DFT (PBEsol) predicts that HfGe2Si3N8 [Pm, No. 6] (remark: doubtful) has an orientationally averaged effective hole mass (harmonic average) of 1.530 m0.
DFT (PBEsol) predicts that SnGeSi2O8 [C2] has an orientationally averaged effective hole mass (harmonic average) of 3.443 m0 and a mixing energy relative to SnSiO4 and GeSiO4 in the C2221 structure of 0.722 meV/atom.